RPBE on rescaled r2SCAN geometries predicts that a freestanding 1.02-nm-diameter nanowire oriented along the [100] direction of hafnium mononitride (HfN) (Fm-3m) (32-atom Hf16N16 repeat unit, axial transport at 300 K) (remark: not checked against measurements) has a ballistic conductance at E − E_F = -0.2 eV of 9.10 G₀, a ballistic conductance at E − E_F = -0.1 eV of 9.18 G₀, a ballistic conductance at E − E_F = +0.1 eV of 11.0 G₀ and a ballistic conductance at E − E_F = +0.2 eV of 12.1 G₀. HSE06 on r2SCAN geometries predicts that an O atom (bonded to 2 Ga and 2 Zn; to 2 Ga and 1 Zn without the defect; 3.15 Å from the defect) at an O vacancy holding two H (charge +2; as one H on metal and a hydroxyl; the missing O was bonded to 2 Ga and 1 Zn; nearest metals Ga at 1.9 Å, Ga at 1.9 Å, Ga at 3.5 Å, Zn at 3.8 Å and Ga at 3.8 Å) in amorphous Ga-Zn oxide (Ga:Zn = 1:1) (remark: such values missed their lab check; a learned potential made the glass; includes a lasting rearrangement of the glass) has a ¹⁷O QCC (C_Q) of 4.71 MHz. ωB97M-V/SMD//B3LYP-D4 with no outer waters predicts that the uncharged aqueous species [Ti(C6H13NO3)(OH)2] (distorted octahedral, singlet, ligand bound by 2 alcohol O, 1 alcohol OH and 1 amine N, protonated at coordinated alcohol O; ligand, in any protonation state: triethanolamine) has an ε_HOMO of -9.681 eV, an energy of the lowest unoccupied molecular orbital (which may be diffuse) of 0.747 eV, a Gibbs energy of solvation in a continuum solvent of -120.8 kJ mol⁻¹ and a molecular dipole moment of 13.34 D. r2SCAN-D4//ωB97X-D3(BJ) predicts that the gas-phase dissociative electron attachment e⁻ + Ru(acac)2(cod) → Ru(acac)(cod)⁻ + acac (acac: acetylacetonato, cod: 1,5-cyclooctadiene) (remark: not checked against measurements) has a thermochemical threshold E_th(0 K) of 1.87 eV.